DFT results

- L21 AlRu$_{2}$Nb, under uniaxial strain of -1.6% in the [001] direction: r2SCAN+SOC mean density of states in a window of roughly ±0.2 eV centred on E$_{F}$ 0.046 states/eV per atom, strain energy per atom 4.360 meV atom⁻¹, axial stress under uniaxial loading (tensile positive) -6.056 GPa
- β-tungsten monoboride (space group Cmcm): r2SCAN+SOC mean density of states in a window of roughly ±0.2 eV centred on E$_{F}$ 0.381 states/eV per atom, Fermi velocity averaged over the Fermi surface 6.686 10⁵ m/s
- Cu$_{3}$PdLa$_{2}$ (space group Pmm2): HSE03 mean density of states in a window of roughly ±0.2 eV centred on E$_{F}$ 0.589 states/eV per atom
- AlGa$_{2}$La$_{4}$ (space group R-3m): PBEsol mean density of states in a window of roughly ±0.2 eV centred on E$_{F}$ 1.010 states/eV per atom, C11 63.60 GPa, C12 50.26 GPa, C13 23.76 GPa, C33 86.29 GPa, C44 9.38 GPa
- Pd2Au2Sn (space group I4/mmm), on the lattice of Pd2Au2Al: r2SCAN mean density of states in a window of roughly ±0.2 eV centred on E$_{F}$ 0.322 states/eV per atom, direction-averaged ω$_{p}$ 6.888 eV, unscreened plasma energy in the basal plane 6.909 eV, Drude plasma energy ħω_p along the c axis 6.847 eV, orientationally averaged ρλ figure of merit 10.05 10⁻¹⁶ Ω m², in-plane ρ$_{0}$ × λ (⊥ c) 9.354 10⁻¹⁶ Ω m²
- SiGeS2Se2 (space group P-3m1): vdW-DF2 mean density of states in a window of roughly ±0.2 eV centred on E$_{F}$ 0.257 states/eV per atom
- Ni$_{2}$Pt$_{3}$Ru (space group P3m1): r2SCAN+SOC mean density of states in a window of roughly ±0.2 eV centred on E$_{F}$ 1.051 states/eV per atom, maximum local spin moment 1.003 Bohr magnetons, maximum absolute site-resolved orbital moment m$_{orb}$ 0.058 Bohr magnetons
- RhIrY$_{2}$ (space group Fm-3m): r2SCAN+D3(BJ)-ATM mean density of states in a window of roughly ±0.2 eV centred on E$_{F}$ 0.393 states/eV per atom, Fermi velocity averaged over the Fermi surface 4.859 10⁵ m/s
- SnZr$_{3}$O (space group Pm-3m): HISS mean density of states in a window of roughly ±0.2 eV centred on E$_{F}$ 0.741 states/eV per atom
- CsCl-type iron monosilicide, under biaxial strain of +3% in the (001) plane: HSE06 mean density of states in a window of roughly ±0.2 eV centred on E$_{F}$ 0.051 states/eV per atom, strain energy per atom 34.34 meV atom⁻¹, mean in-plane stress (negative in compression) 17.30 GPa
- TiSe$_{2}$ (titanium(IV) selenide) (space group R3m): r2SCAN+rVV10 mean density of states in a window of roughly ±0.2 eV centred on E$_{F}$ 0.471 states/eV per atom, Fermi velocity averaged over the Fermi surface 1.348 10⁵ m/s
- Si5C (space group P3m1): WC mean density of states in a window of roughly ±0.2 eV centred on E$_{F}$ 0.135 states/eV per atom
- AlCu$_{2}$Nb (space group P4mm): HSE06 mean density of states in a window of roughly ±0.2 eV centred on E$_{F}$ 0.290 states/eV per atom, Fermi velocity averaged over the Fermi surface 7.096 10⁵ m/s
- rock-salt scandium monosulphide (space group Fm-3m): PBEsol mean density of states in a window of roughly ±0.2 eV centred on E$_{F}$ 0.505 states/eV per atom, Fermi velocity averaged over the Fermi surface 7.559 10⁵ m/s
- Ti$_{2}$TaHfN$_{4}$ (space group Cmmm): HSE06 (remark: doubtful: the k-mesh, or the interpolation on it, may be too coarse) mean density of states in a window of roughly ±0.2 eV centred on E$_{F}$ 0.378 states/eV per atom
- Al$_{2}$Hf$_{3}$B$_{4}$ (space group R32), ε = +1.6% along [1-100], all other strain components zero: PBEsol mean density of states in a window of roughly ±0.2 eV centred on E$_{F}$ 0.128 states/eV per atom, strain energy per atom 3.372 meV atom⁻¹, axial stress under uniaxial loading (tensile positive) 5.410 GPa